Sc3Zr3FeSb2 (P-62m) / r2SCAN / optical reflectivity R at 450 nm 43 % / optical reflectivity R at 550 nm 43 % / optical reflectivity R at 633 nm 51 % / optical reflectivity R at 650 nm 51 %
tetragonal Ba2Rh3PdSb4 (P-4m2) / r2SCAN / optical reflectivity R at 450 nm 32 % / optical reflectivity R at 550 nm 44 % / optical reflectivity R at 633 nm 47 % / optical reflectivity R at 650 nm 48 %
YScGa6 (P4/mmm) / r2SCAN / optical reflectivity R at 450 nm 71 % / optical reflectivity R at 550 nm 71 % / optical reflectivity R at 633 nm 69 % / optical reflectivity R at 650 nm 69 %
VRh4Zn2In (P4/mmm) / r2SCAN / optical reflectivity R at 450 nm 63 % / optical reflectivity R at 550 nm 59 % / optical reflectivity R at 633 nm 58 % / optical reflectivity R at 650 nm 58 %
trigonal Sb4AsTe7 (P-3m1) / r²SCAN+rVV10 / optical reflectivity R at 450 nm 80 % / optical reflectivity R at 550 nm 76 % / optical reflectivity R at 633 nm 73 % / optical reflectivity R at 650 nm 73 %
monoclinic Zn11InGa (C2/m) / r2SCAN / optical reflectivity R at 450 nm 86 % / optical reflectivity R at 550 nm 85 % / optical reflectivity R at 633 nm 85 % / optical reflectivity R at 650 nm 84 %
Mg4Pd5In (P4/mmm) / r2SCAN / optical reflectivity R at 450 nm 47 % / optical reflectivity R at 550 nm 59 % / optical reflectivity R at 633 nm 71 % / optical reflectivity R at 650 nm 73 %
tetragonal Sc4PtGa3 (P4/mmm) / r2SCAN / optical reflectivity R at 450 nm 53 % / optical reflectivity R at 550 nm 56 % / optical reflectivity R at 633 nm 57 % / optical reflectivity R at 650 nm 58 %
orthorhombic Ba5P9 (Fdd2) / r²SCAN+rVV10 / optical reflectivity R at 450 nm 32 % / optical reflectivity R at 550 nm 31 % / optical reflectivity R at 633 nm 27 % / optical reflectivity R at 650 nm 27 %
LaSc2Cu4Al (R-3m) / r2SCAN / optical reflectivity R at 450 nm 38 % / optical reflectivity R at 550 nm 55 % / optical reflectivity R at 633 nm 66 % / optical reflectivity R at 650 nm 68 %
tetragonal Nb2AlSb3 (P-4m2) / r2SCAN / optical reflectivity R at 450 nm 49 % / optical reflectivity R at 550 nm 48 % / optical reflectivity R at 633 nm 47 % / optical reflectivity R at 650 nm 47 %
rhombohedral Hf2Co3Ni (R-3m) / r2SCAN / optical reflectivity R at 450 nm 57 % / optical reflectivity R at 550 nm 61 % / optical reflectivity R at 633 nm 62 % / optical reflectivity R at 650 nm 62 %